Relaxed structures from a DFT study of Ta on Al's site in Ga3AlAs4 (P-43m)

They can include metastable forms and reference structures, such as a clean host or a free molecule. Learned potentials proposed many of the starting structures, and made any amorphous part.

A periodic cell (Al5As24Ga18Ta, charge +2), relaxed in r2SCAN with forces of up to 0.14 eV/Å left:
48
Lattice="-5.6712 -5.6712 5.6712 -5.6712 5.6712 5.6712 -5.6712 0 -11.3425" pbc="T T T"
As -9.922 -1.409 -7.09
As -7.083 1.423 -7.081
Ga -8.462 -2.796 -5.711
Al -5.672 0.001 -5.661
Ga -8.48 2.813 -5.621
As -9.918 1.401 -4.253
As -12.758 4.245 -4.25
As -9.904 -4.22 -4.226
As -7.076 -1.42 -4.246
Ga -2.883 -0.042 -2.872
Ga -11.379 -2.788 -2.797
Ga -8.496 -0.011 -2.833
Ga -11.277 2.811 -2.805
Ga -5.682 2.825 -2.832
As -7.082 -4.245 -1.421
As -9.905 -1.417 -1.409
As -4.276 -1.413 -1.413
As -12.748 1.42 -1.417
As -7.095 1.414 -1.422
As -9.919 4.265 -1.4
Ga -8.508 -2.857 -0.001
Al -11.322 0.003 -0.003
Al -5.695 0.001 -0.001
Ga -8.507 2.82 -0.002
As -9.933 -4.245 1.418
As -12.739 -1.41 1.411
As -7.11 -1.418 1.409
As -9.917 1.413 1.418
As -4.27 1.419 1.414
As -7.097 4.267 1.399
Ga -5.635 -2.789 2.794
Ga -8.52 -0.012 2.832
Ga -11.334 2.822 2.825
Ga -5.738 2.813 2.798
Ga -14.136 -0.042 2.869
Ga -2.865 0.049 2.864
As -7.111 -4.223 4.227
As -9.94 -1.419 4.245
As -7.095 1.401 4.248
As -4.266 4.253 4.251
Ga -8.535 2.809 5.617
Ta -5.676 -5.638 5.676
Ga -8.554 -2.796 5.708
Al -11.344 0.001 5.66
Al -5.67 0.012 5.668
As -7.091 -1.404 7.086
As -9.933 1.42 7.083
Ga -8.477 0.049 8.474

A periodic cell (Al5As24Ga18Ta, atomic moments summing to 1.3 μB), relaxed in r2SCAN with forces of up to 0.14 eV/Å left:
48
Lattice="-5.6712 -5.6712 5.6712 -5.6712 5.6712 5.6712 -5.6712 0 -11.3425" pbc="T T T"
As -7.076 1.409 -7.099
Ga -8.485 -2.809 -5.676
Al -5.662 0.002 -5.681
Ga -8.482 2.811 -5.67
As -7.075 -1.4 -4.255
As -9.922 1.414 -4.255
As -9.882 -4.206 -4.208
Ga -2.862 0.001 -2.862
Ga -11.343 -2.806 -2.814
Ga -5.67 -2.829 -2.839
Ga -8.502 0.006 -2.838
Ga -11.331 2.809 -2.811
As -7.08 -4.24 -1.405
As -9.921 -1.394 -1.405
As -4.256 -1.417 -1.422
As -12.762 1.409 -1.402
As -7.086 1.423 -1.422
As -9.916 4.255 -1.418
Ga -8.508 -2.826 -0.002
Al -11.345 0.003 0.015
Al -5.671 0.004 -0.015
Ta -0.004 0.001 0.002
Ga -8.508 2.836 -0.003
As -9.935 -4.24 1.402
As -12.758 -1.418 1.421
As -7.094 -1.396 1.402
As -9.928 1.424 1.419
As -4.254 1.41 1.401
As -7.099 4.254 1.414
Ga -11.345 -2.83 2.835
Ga -5.672 -2.807 2.811
Ga -8.512 0.006 2.834
Ga -5.684 2.812 2.809
Ga -14.152 0.001 2.857
Ga -2.858 0.003 2.852
As -7.134 -4.206 4.206
As -4.214 4.205 4.211
As -9.941 -1.398 4.251
As -4.263 -1.414 4.261
As -7.092 1.414 4.252
Ga -8.531 -2.808 5.67
Al -11.354 0.002 5.679
Al -5.674 0.005 5.672
Ga -8.533 2.809 5.666
As -7.083 -1.413 7.081
As -9.94 1.409 7.097
As -7.134 4.199 7.134
Ga -8.487 0.006 8.489

A periodic cell (Al5As24Ga18Ta, charge -2), relaxed in r2SCAN:
48
Lattice="-5.6712 -5.6712 5.6712 -5.6712 5.6712 5.6712 -5.6712 0 -11.3425" pbc="T T T"
As -7.068 1.415 -7.108
Ga -8.496 -2.821 -5.68
Al -5.653 0.009 -5.701
Ga -8.49 2.83 -5.709
As -7.067 -1.387 -4.272
As -9.921 1.426 -4.267
As -9.897 -4.237 -4.247
Ga -14.145 -0.008 -2.863
Ga -8.503 0.016 -2.855
Ga -2.834 0.018 -2.866
Ga -11.314 -2.813 -2.842
Ga -5.673 -2.821 -2.839
Ga -11.351 2.828 -2.833
As -7.072 -4.247 -1.402
As -15.569 -1.401 -1.441
As -9.92 -1.375 -1.401
As -4.251 -1.411 -1.442
As -12.745 1.405 -1.41
As -7.077 1.425 -1.432
As -9.903 4.259 -1.425
Ga -8.502 -2.819 -0.013
Al -11.342 0.011 0.022
Al -5.656 0.007 -0.029
Ga -8.498 2.849 -0.009
As -9.925 -4.248 1.384
As -12.742 -1.422 1.426
As -7.079 -1.388 1.389
As -1.434 -1.416 1.436
As -9.919 1.432 1.42
As -4.251 1.412 1.393
As -7.09 4.256 1.403
Ga -11.323 -2.826 2.826
Ga -5.67 -2.816 2.825
Ga -14.15 0.013 2.839
Ga -8.494 0.016 2.834
Ga -2.849 0.006 2.841
Ga -5.64 2.834 2.824
As -7.093 -4.238 4.229
As -9.933 -1.381 4.249
As -4.259 -1.398 4.26
As -7.078 1.427 4.252
Ga -8.5 -2.819 5.646
Ta -5.667 -5.661 5.668
Al -11.343 0.011 5.682
Al -5.665 0.007 5.665
Ga -8.512 2.832 5.684
As -7.063 -1.41 7.064
As -9.923 1.413 7.089

A periodic cell (Al5As24Ga18Ta, charge -2, atomic moments summing to 1.3 μB), relaxed in r2SCAN:
48
Lattice="-5.6712 -5.6712 5.6712 -5.6712 5.6712 5.6712 -5.6712 0 -11.3425" pbc="T T T"
As -7.055 1.403 -7.117
Ga -8.505 -2.809 -5.651
Al -5.652 0.014 -5.685
Ga -8.486 2.811 -5.711
Ta -11.374 5.59 -5.636
As -9.899 -4.268 -4.265
As -7.071 -1.364 -4.255
As -9.927 1.419 -4.261
Ga -11.304 -2.828 -2.857
Ga -14.147 -0.005 -2.855
Ga -5.679 -2.813 -2.844
Ga -8.51 0.025 -2.835
Ga -2.845 0.008 -2.836
Ga -11.359 2.806 -2.811
As -15.546 -1.414 -1.456
As -7.086 -4.233 -1.41
As -9.928 -1.381 -1.4
As -4.26 -1.429 -1.413
As -12.774 1.406 -1.387
As -7.081 1.433 -1.42
As -9.92 4.253 -1.425
Ga -8.507 -2.805 -0.008
Al -11.353 0.004 0.017
Al -5.669 0.006 -0.018
Ga -8.507 2.846 -0.001
As -9.921 -4.232 1.405
As -12.755 -1.435 1.412
As -7.091 -1.382 1.394
As -9.937 1.434 1.416
As -4.248 1.414 1.383
As -7.096 4.251 1.425
As -1.512 -1.474 1.496
Ga -11.335 -2.818 2.837
Ga -5.694 -2.82 2.84
Ga -14.16 0.003 2.832
Ga -8.509 0.024 2.826
Ga -5.641 2.826 2.825
Ga -2.867 0.014 2.851
As -7.089 -4.263 4.247
As -9.943 -1.37 4.251
As -4.269 -1.406 4.27
As -7.085 1.415 4.252
Ga -8.503 -2.813 5.637
Al -11.362 0.01 5.687
Al -5.674 -0.008 5.671
Ga -8.542 2.789 5.687
As -7.069 -1.416 7.068
As -9.955 1.393 7.117

A periodic cell (Al5As24Ga18Ta, charge -4), relaxed in r2SCAN with forces of up to 0.15 eV/Å left:
48
Lattice="-5.6712 -5.6712 5.6712 -5.6712 5.6712 5.6712 -5.6712 0 -11.3425" pbc="T T T"
As -7.008 -1.288 -10.001
As -7.125 1.397 -7.095
Ga -8.505 -2.836 -5.787
Al -5.658 0.041 -5.698
Ga -8.554 2.866 -5.73
Ta -11.106 -5.398 -5.413
As -7.09 -1.377 -4.321
As -9.94 1.424 -4.269
As -9.617 -4.044 -3.984
Ga -8.53 0.004 -2.869
Ga -11.406 2.855 -2.887
Ga -11.418 -2.837 -2.845
Ga -5.713 -2.801 -2.833
Ga -2.791 0.007 -2.822
As -9.981 -1.377 -1.411
As -4.255 -1.431 -1.43
As -12.736 1.382 -1.437
As -7.085 1.402 -1.439
As -9.943 4.225 -1.401
As -15.668 -1.267 -1.315
Ga -8.533 -2.81 -0.028
Al -11.357 0.024 0.038
Al -5.658 -0.006 -0.032
Ga -8.494 2.831 -0.007
As -9.903 -4.253 1.395
As -12.741 -1.444 1.425
As -7.108 -1.38 1.379
As -9.94 1.443 1.438
As -4.265 1.395 1.383
As -7.08 4.226 1.419
Ga -5.749 -2.877 2.837
Ga -11.32 -2.843 2.825
Ga -2.857 -0.052 2.787
Ga -8.508 0.018 2.847
Ga -14.104 -0.092 2.922
Ga -5.58 2.852 2.88
As -4.306 -1.423 4.231
As -7.01 -4.336 4.334
As -9.946 -1.389 4.26
As -12.72 1.408 4.321
As -7.085 1.433 4.262
Ga -8.504 -2.891 5.606
Al -11.331 0.002 5.732
Al -5.689 -0.011 5.666
Ga -8.483 2.851 5.746
As -7.116 -1.431 7.05
As -9.93 1.409 7.119
Ga -8.527 -0.053 8.516

A periodic cell (Al5As24Ga18Ta, charge -4, atomic moments summing to 1.3 μB), relaxed in r2SCAN with forces of up to 0.13 eV/Å left:
48
Lattice="-5.6712 -5.6712 5.6712 -5.6712 5.6712 5.6712 -5.6712 0 -11.3425" pbc="T T T"
As -7.073 1.385 -7.132
Al -5.662 0.023 -5.696
Ga -8.481 2.839 -5.737
Ga -8.511 -2.853 -5.637
As -9.875 -4.336 -4.252
As -12.703 -1.478 -4.294
As -7.081 -1.35 -4.263
As -9.933 1.449 -4.28
Ga -11.263 -2.876 -2.858
Ga -14.112 -0.06 -2.871
Ga -2.87 -0.002 -2.877
Ga -5.69 -2.795 -2.839
Ga -8.517 0.055 -2.849
Ga -11.376 2.818 -2.815
As -7.071 -4.206 -1.368
As -15.561 -1.359 -1.433
As -9.929 -1.357 -1.407
As -4.265 -1.417 -1.413
As -12.77 1.383 -1.388
As -7.076 1.437 -1.422
As -9.929 4.251 -1.423
Ga -8.503 -2.759 -0.003
Al -11.354 0 0.027
Al -5.668 0.012 -0.018
Ga -8.517 2.842 -0.001
As -9.938 -4.21 1.368
As -12.75 -1.437 1.422
As -7.088 -1.35 1.406
As -9.952 1.437 1.426
As -4.251 1.406 1.391
As -7.095 4.25 1.414
As -1.523 -1.464 1.497
Ga -11.323 -2.809 2.84
Ga -5.707 -2.847 2.832
Ga -8.495 0.061 2.836
Ga -5.625 2.858 2.841
Ga -14.127 -0.002 2.868
Ga -2.89 -0.017 2.858
As -7.115 -4.303 4.203
As -4.286 -1.45 4.284
As -9.932 -1.346 4.253
As -7.076 1.441 4.275
Ga -8.494 -2.842 5.613
Al -11.354 0.021 5.697
Al -5.671 -0.026 5.672
Ga -8.556 2.809 5.7
Ta -5.735 5.614 5.71
As -9.934 1.372 7.133

A periodic cell (Al5As24Ga18Ta, charge -3, atomic moments summing to 0.8 μB), relaxed in r2SCAN with forces of up to 0.21 eV/Å left:
48
Lattice="-5.6712 -5.6712 5.6712 -5.6712 5.6712 5.6712 -5.6712 0 -11.3425" pbc="T T T"
As -7.091 1.407 -7.122
Ga -8.496 -2.783 -5.744
Al -5.642 0.044 -5.703
Ga -8.526 2.838 -5.724
Ta -11.112 -5.45 -5.429
As -7.067 -1.353 -4.299
As -9.932 1.412 -4.267
As -9.652 -4.029 -3.991
Ga -8.519 0.01 -2.855
Ga -11.401 2.824 -2.864
Ga -11.399 -2.773 -2.826
Ga -5.709 -2.801 -2.83
Ga -2.806 0.019 -2.825
As -9.96 -1.352 -1.389
As -4.258 -1.426 -1.425
As -12.772 1.394 -1.402
As -7.078 1.409 -1.428
As -9.944 4.22 -1.41
Ga -8.523 -2.816 -0.034
Al -11.362 0.034 0.048
Al -5.663 -0.003 -0.014
Ga -8.49 2.837 -0.011
As -9.903 -4.245 1.388
As -12.744 -1.445 1.423
As -7.109 -1.391 1.383
As -1.374 -1.359 1.366
As -4.253 1.406 1.397
As -9.936 1.458 1.434
As -7.081 4.236 1.42
Ga -5.747 -2.871 2.843
Ga -11.323 -2.849 2.821
Ga -8.523 0.009 2.827
Ga -2.846 -0.038 2.795
Ga -14.123 -0.089 2.9
Ga -5.636 2.828 2.853
As -9.943 -1.397 4.249
As -4.291 -1.41 4.228
As -7.012 -4.35 4.336
As -12.722 1.402 4.304
As -7.1 1.414 4.252
Ga -8.496 -2.876 5.608
Al -11.323 0.001 5.716
Al -5.683 -0.004 5.667
Ga -8.504 2.839 5.707
As -7.119 -1.409 7.064
As -9.928 1.414 7.116
Ga -8.534 -0.032 8.521
As -9.977 -1.359 9.976

A periodic cell (Al5As24Ga18Ta, charge -3, atomic moments summing to 1.7 μB), relaxed in r2SCAN with forces of up to 0.10 eV/Å left:
48
Lattice="-5.6712 -5.6712 5.6712 -5.6712 5.6712 5.6712 -5.6712 0 -11.3425" pbc="T T T"
As -9.94 -1.423 -7.068
As -7.062 1.39 -7.135
Al -11.33 -0.003 -5.675
Al -5.653 0.023 -5.712
Ga -8.471 2.836 -5.731
Ga -8.495 -2.828 -5.646
As -12.713 -1.429 -4.283
As -7.06 -1.359 -4.267
As -9.918 1.449 -4.274
As -9.87 -4.293 -4.244
Ga -11.282 -2.844 -2.854
Ga -14.128 -0.031 -2.859
Ga -8.505 0.041 -2.857
Ga -2.856 0.01 -2.883
Ga -5.674 -2.812 -2.847
Ga -11.369 2.828 -2.822
As -7.056 -4.211 -1.378
As -15.55 -1.388 -1.445
As -9.913 -1.371 -1.411
As -4.248 -1.419 -1.432
As -12.76 1.389 -1.391
As -7.068 1.436 -1.43
As -9.913 4.251 -1.432
Ga -8.488 -2.785 -0.008
Al -11.348 -0.001 0.017
Al -5.651 0.012 -0.028
Ta -0.037 -0.002 -0.007
Ga -8.498 2.842 -0.012
As -9.935 -4.212 1.363
As -12.748 -1.432 1.418
As -7.08 -1.356 1.395
As -9.934 1.442 1.41
As -4.238 1.402 1.383
As -7.08 4.248 1.411
As -1.475 -1.437 1.465
Ga -11.321 -2.82 2.828
Ga -5.687 -2.819 2.82
Ga -2.864 -0.024 2.843
Ga -8.489 0.054 2.83
Ga -5.623 2.841 2.826
Ga -14.132 0.013 2.855
As -7.133 -4.247 4.184
As -9.929 -1.359 4.244
As -7.074 1.438 4.262
Ga -8.501 -2.813 5.635
Al -11.336 0.022 5.696
Ga -8.53 2.828 5.693
As -9.923 1.394 7.116

A periodic cell (Al5As24Ga18Ta, charge -1, atomic moments summing to 0.8 μB), relaxed in r2SCAN with forces of up to 0.14 eV/Å left:
48
Lattice="-5.6712 -5.6712 5.6712 -5.6712 5.6712 5.6712 -5.6712 0 -11.3425" pbc="T T T"
As -7.056 1.405 -7.112
Ga -8.495 -2.806 -5.674
Al -5.654 0.002 -5.692
Ga -8.491 2.799 -5.701
As -7.07 -1.39 -4.262
As -9.92 1.405 -4.259
As -9.885 -4.233 -4.23
Ga -2.851 -0.005 -2.858
Ga -11.327 -2.806 -2.839
Ga -5.672 -2.825 -2.843
Ga -8.502 0.009 -2.84
Ga -11.35 2.804 -2.826
As -7.081 -4.24 -1.41
As -9.923 -1.39 -1.403
As -4.248 -1.433 -1.423
As -12.762 1.405 -1.397
As -7.081 1.427 -1.422
As -9.917 4.247 -1.428
Ga -8.507 -2.825 -0.007
Al -11.35 0 0.016
Al -5.661 -0.001 -0.025
Ta -0.005 0.003 -0.003
Ga -8.505 2.84 -0.006
As -9.93 -4.242 1.401
As -12.759 -1.436 1.411
As -7.088 -1.394 1.391
As -9.93 1.429 1.413
As -4.246 1.406 1.382
As -7.091 4.245 1.415
Ga -11.338 -2.827 2.833
Ga -5.678 -2.807 2.822
Ga -14.152 -0.005 2.843
Ga -8.508 0.009 2.825
Ga -2.845 0.009 2.837
Ga -5.657 2.806 2.813
As -7.12 -4.231 4.213
As -9.942 -1.385 4.248
As -7.088 1.405 4.245
As -4.254 -1.394 4.251
Ga -8.516 -2.806 5.65
Al -11.356 0.005 5.682
Al -5.669 0.003 5.665
Ga -8.52 2.798 5.686
As -7.083 -1.398 7.075
As -9.948 1.403 7.1
As -7.12 4.221 7.119
Ga -8.49 0.004 8.491
As -9.894 -1.442 9.889

A periodic cell (Al5As24Ga18Ta, charge -1, atomic moments summing to 1.8 μB), relaxed in r2SCAN with forces of up to 0.13 eV/Å left:
48
Lattice="-5.6712 -5.6712 5.6712 -5.6712 5.6712 5.6712 -5.6712 0 -11.3425" pbc="T T T"
As -7.067 1.404 -7.112
Ga -8.494 -2.813 -5.655
Al -5.652 0.013 -5.681
Ga -8.475 2.815 -5.693
Ta -11.372 5.568 -5.638
As -9.903 -4.244 -4.261
As -7.07 -1.375 -4.255
As -9.925 1.431 -4.259
Ga -14.138 -0.009 -2.868
Ga -11.315 -2.831 -2.844
Ga -5.674 -2.814 -2.841
Ga -8.505 0.022 -2.839
Ga -2.844 0.018 -2.84
Ga -11.352 2.81 -2.801
As -15.522 -1.443 -1.477
As -7.085 -4.236 -1.412
As -9.924 -1.385 -1.408
As -4.258 -1.415 -1.418
As -12.774 1.404 -1.395
As -7.082 1.433 -1.425
As -9.917 4.26 -1.425
Ga -8.504 -2.806 -0.008
Al -11.348 0.005 0.014
Al -5.673 0.01 -0.016
Ga -8.508 2.845 -0.004
As -9.92 -4.232 1.404
As -12.757 -1.419 1.418
As -7.092 -1.383 1.399
As -9.933 1.43 1.417
As -4.251 1.416 1.394
As -7.101 4.257 1.42
As -1.53 -1.493 1.514
Ga -11.337 -2.817 2.833
Ga -5.694 -2.824 2.833
Ga -14.166 0.017 2.834
Ga -8.508 0.022 2.83
Ga -5.658 2.831 2.814
Ga -2.883 0.007 2.863
As -7.093 -4.245 4.246
As -9.936 -1.382 4.25
As -4.277 -1.425 4.276
As -7.087 1.431 4.254
Ga -8.51 -2.819 5.646
Al -11.359 0.006 5.681
Al -5.671 0 5.669
Ga -8.552 2.801 5.679
As -7.059 -1.43 7.059
As -9.949 1.397 7.114

A periodic cell (Al5As24Ga18Ta, charge +1, atomic moments summing to 0.7 μB), relaxed in r2SCAN with forces of up to 0.14 eV/Å left:
48
Lattice="-5.6712 -5.6712 5.6712 -5.6712 5.6712 5.6712 -5.6712 0 -11.3425" pbc="T T T"
As -7.067 1.411 -7.097
Ga -8.463 -2.786 -5.699
Al -5.653 0.005 -5.674
Ga -8.476 2.795 -5.647
As -7.066 -1.399 -4.256
As -9.914 1.397 -4.251
As -9.889 -4.19 -4.232
Ga -2.862 -0.032 -2.866
Ga -11.354 -2.793 -2.805
Ga -8.487 -0.002 -2.833
Ga -11.304 2.798 -2.811
As -7.086 -4.241 -1.427
As -9.911 -1.4 -1.409
As -4.261 -1.422 -1.421
As -12.761 1.412 -1.411
As -7.081 1.424 -1.424
As -9.918 4.255 -1.418
Ga -8.505 -2.836 -0.009
Al -11.336 0.004 0.002
Al -5.674 0.004 -0.015
Ga -8.502 2.833 -0.009
As -9.921 -4.24 1.413
As -12.748 -1.42 1.408
As -7.097 -1.402 1.394
As -9.924 1.425 1.407
As -4.252 1.413 1.399
As -7.09 4.253 1.406
Ga -11.343 -2.833 2.835
Ga -5.657 -2.791 2.795
Ga -8.52 -0.002 2.816
Ga -2.846 0.026 2.843
Ga -11.336 2.835 2.819
Ga -5.704 2.8 2.802
Ga -14.148 -0.029 2.851
As -7.12 -4.193 4.219
As -9.94 -1.397 4.242
As -4.248 -1.407 4.242
As -7.095 1.396 4.238
As -4.238 4.193 4.236
Ga -8.533 2.793 5.634
Ta -5.673 -5.659 5.671
Ga -8.547 -2.79 5.683
Al -11.355 0.004 5.662
Al -5.669 0.007 5.666
As -7.091 -1.407 7.087
As -9.944 1.412 7.088
As -7.105 4.185 7.102
Ga -8.493 0.027 8.483

A periodic cell (Al5As24Ga18Ta, charge -2, atomic moments summing to 1.4 μB), relaxed in r2SCAN with forces of up to 0.22 eV/Å left:
48
Lattice="-5.6712 -5.6712 5.6712 -5.6712 5.6712 5.6712 -5.6712 0 -11.3425" pbc="T T T"
As -7.103 1.414 -7.125
Ga -8.467 -2.771 -5.73
Al -5.647 0.045 -5.703
Ga -8.515 2.841 -5.699
Ta -11.12 -5.448 -5.457
As -7.054 -1.35 -4.286
As -9.934 1.418 -4.264
As -9.67 -4.012 -4.009
Ga -8.515 0.006 -2.854
Ga -11.395 2.837 -2.86
Ga -5.66 2.82 -2.855
Ga -11.382 -2.764 -2.794
Ga -5.702 -2.807 -2.824
Ga -2.827 0.019 -2.846
As -4.255 -1.421 -1.428
As -9.944 -1.346 -1.375
As -12.775 1.399 -1.41
As -7.084 1.408 -1.429
As -9.941 4.232 -1.412
Ga -8.508 -2.817 -0.023
Al -11.358 0.044 0.048
Al -5.665 -0.002 -0.017
Ga -8.498 2.834 -0.011
As -9.91 -4.243 1.38
As -12.749 -1.422 1.428
As -7.095 -1.399 1.396
As -1.383 -1.372 1.358
As -4.266 1.408 1.406
As -9.929 1.451 1.441
As -7.09 4.235 1.42
Ga -5.728 -2.876 2.839
Ga -8.521 -0.002 2.832
Ga -2.853 -0.043 2.795
Ga -5.657 2.826 2.848
Ga -14.136 -0.069 2.897
As -4.281 -1.428 4.234
As -7.056 -4.321 4.302
As -9.935 -1.421 4.251
As -12.724 1.395 4.299
As -7.104 1.414 4.252
As -4.29 4.274 4.288
Ga -8.506 -2.876 5.638
Al -11.323 -0.01 5.713
Al -5.676 -0.002 5.665
Ga -8.507 2.84 5.696
As -7.102 -1.424 7.068
As -9.921 1.411 7.107
Ga -8.527 -0.037 8.514

A periodic cell (Al11As48Ga36Ta, charge -1, atomic moments summing to 1.8 μB), relaxed in r2SCAN:
96
Lattice="5.6712 11.3425 5.6712 5.6712 5.6712 -11.3425 -5.6712 11.3425 -5.6712" pbc="T T T"
Ga 2.838 22.678 -14.173
As 1.415 15.585 -12.774
As 4.254 24.092 -12.757
As 4.283 18.435 -12.729
Al 0.001 16.994 -11.353
Ga 2.83 14.172 -11.346
Al 5.675 17.006 -11.337
Ga 2.848 19.845 -11.332
Al 5.675 22.681 -11.335
As 4.256 9.916 -9.922
As 1.412 12.745 -9.937
As -1.42 15.593 -9.925
As 4.254 15.589 -9.927
As 1.411 18.422 -9.936
As 7.069 18.428 -9.941
As 4.255 21.269 -9.914
As 7.088 24.099 -9.922
Ga 5.69 8.498 -8.494
Ga 2.838 11.331 -8.511
Ga -0.002 14.162 -8.512
Ga 5.671 14.163 -8.502
Ga 2.836 17.006 -8.51
Ga 8.476 16.991 -8.532
Ga -0.005 19.833 -8.508
Ga 5.675 19.84 -8.504
Ga 2.831 22.666 -8.487
Ga 8.501 22.676 -8.508
Ga 5.654 25.481 -8.486
As 9.83 18.499 -7.177
As 4.252 7.078 -7.088
As 1.417 9.921 -7.093
As 7.09 9.929 -7.07
As -1.416 12.75 -7.088
As 4.258 12.741 -7.082
As 1.417 15.585 -7.097
As 7.089 15.576 -7.086
As 4.262 18.417 -7.091
As 1.406 21.25 -7.085
As 7.069 21.28 -7.086
As 4.237 24.068 -7.051
Ga 2.827 8.488 -5.672
Al -0.009 11.322 -5.668
Al 5.666 11.323 -5.654
Ga -2.823 14.171 -5.653
Ga 2.835 14.163 -5.673
Al 0.015 16.996 -5.672
Al 5.679 16.996 -5.671
Ga 2.841 19.833 -5.675
Ga 8.478 19.86 -5.663
Al 5.653 22.658 -5.657
Ga 2.831 25.495 -5.654
Ga 8.503 14.153 -5.647
As 1.404 7.072 -4.259
As -1.43 9.916 -4.254
As 4.241 9.912 -4.255
As 1.407 12.752 -4.26
As 4.255 15.582 -4.26
As 1.425 18.411 -4.267
As 7.092 18.411 -4.254
As 7.07 12.736 -4.241
As -4.216 12.753 -4.216
As -1.401 15.601 -4.249
As 9.943 15.56 -4.242
As 4.264 21.241 -4.249
Ga 2.832 5.66 -2.832
Ga -0.004 8.5 -2.84
Ga -2.813 11.343 -2.811
Ga 2.829 11.333 -2.834
Ga 0.009 14.173 -2.821
Ga 5.662 14.162 -2.825
Ga 2.851 17 -2.836
Ga 8.508 16.974 -2.831
Ga 0.021 19.831 -2.831
Ga 5.682 19.822 -2.837
Ga 2.837 22.651 -2.832
As 1.42 4.247 -1.415
As -1.416 7.082 -1.415
As 4.259 7.071 -1.411
As 1.413 9.917 -1.415
As 4.248 12.744 -1.408
As 1.425 15.6 -1.415
As 7.089 15.57 -1.404
As 4.285 18.399 -1.425
As 1.429 21.236 -1.398
Al -0.002 5.655 0
Ga 2.839 8.494 0.002
Al 5.668 11.324 0.011
Ga 2.834 14.168 0.005
Al 5.678 16.983 -0.011
Ga 2.851 19.816 -0.012
As 1.412 7.079 1.412
As 4.253 9.907 1.422
As 7.083 12.741 1.423
As 4.25 15.605 1.403
Ga 5.674 14.188 2.812
Ta 5.621 11.41 5.622

A periodic cell (Al11As48Ga36Ta, charge +2), relaxed in r2SCAN with forces of up to 0.10 eV/Å left:
96
Lattice="5.6712 11.3425 5.6712 5.6712 5.6712 -11.3425 -5.6712 11.3425 -5.6712" pbc="T T T"
Ga 0.053 14.142 -14.137
Ga 2.878 16.971 -14.133
As 4.258 12.769 -12.754
As 4.258 18.446 -12.753
As 4.249 24.08 -12.762
As 1.417 15.603 -12.736
Ga 2.792 8.557 -11.289
Al 0.002 11.354 -11.332
Al 5.673 11.361 -11.339
Ga -2.818 14.196 -11.342
Ga 2.85 14.18 -11.327
Al 0.005 17.027 -11.324
Al 5.671 17.01 -11.341
Ga 2.83 19.848 -11.333
Al 5.668 22.666 -11.344
As 4.252 9.953 -9.92
As 1.417 12.768 -9.925
As 7.085 12.771 -9.926
As -1.411 15.608 -9.923
As 4.254 15.611 -9.921
As 1.418 18.439 -9.916
As 7.084 18.445 -9.926
As 4.252 21.267 -9.925
As 7.087 24.077 -9.924
Ga 8.46 16.962 -8.552
Ga 2.793 5.723 -8.462
Ga -0.001 8.525 -8.487
Ga 5.623 8.554 -8.463
Ga 8.489 11.338 -8.523
Ga -2.794 11.396 -8.548
Ga 2.825 11.362 -8.492
Ga 0.014 14.197 -8.511
Ga 5.653 14.174 -8.515
Ga 2.831 17.018 -8.503
Ga 5.659 19.849 -8.502
Ga 2.836 22.679 -8.511
As 4.252 7.096 -7.067
As 1.418 9.937 -7.08
As 7.094 9.932 -7.08
As -1.399 12.768 -7.089
As 4.252 12.767 -7.084
As 1.415 15.609 -7.082
As 7.061 15.602 -7.086
As 4.246 18.437 -7.088
As 9.901 18.453 -7.109
As 1.413 21.271 -7.095
As 7.079 21.274 -7.093
As 4.249 24.1 -7.092
Al 0.007 5.684 -5.667
Ga 2.83 8.527 -5.655
Al 0.016 11.357 -5.665
Al 5.664 11.351 -5.675
Ga 8.463 14.14 -5.724
Ga -2.793 14.227 -5.718
Ga 2.83 14.184 -5.674
Al -0.005 17.022 -5.676
Al 5.647 17.019 -5.671
Ga 2.826 19.854 -5.682
Ga -2.796 8.47 -5.614
As 1.415 7.096 -4.252
As -1.395 9.933 -4.253
As 4.259 9.938 -4.254
As 1.424 12.768 -4.251
As 4.246 15.6 -4.257
As 1.421 18.434 -4.253
As 7.065 18.435 -4.253
As 4.253 21.259 -4.257
As -4.239 12.781 -4.238
As 7.087 12.762 -4.247
As -1.41 15.604 -4.246
As 9.904 15.583 -4.236
Ga 0.05 2.885 -2.876
Ga -0.055 19.813 -2.877
Ga -2.821 5.671 -2.819
Ga 2.849 5.691 -2.844
Ga 0.013 8.509 -2.821
Ga 5.666 8.513 -2.84
Ga 2.838 11.347 -2.839
Ga 0.008 14.176 -2.838
Ga 5.659 14.182 -2.844
Ga 2.829 17.007 -2.834
As 1.42 4.282 -1.418
As 4.257 7.097 -1.417
As 1.418 9.939 -1.416
As 4.251 12.765 -1.423
As 1.416 15.595 -1.416
As 7.082 15.588 -1.415
As 4.247 18.43 -1.422
As 1.436 21.253 -1.436
Ga 2.824 8.503 -0.017
Al 5.669 11.348 -0.023
Ga 2.838 14.177 -0.009
As 4.253 9.931 1.391
As 7.086 12.765 1.396
As 4.248 15.603 1.41
Ta 5.668 11.346 5.669
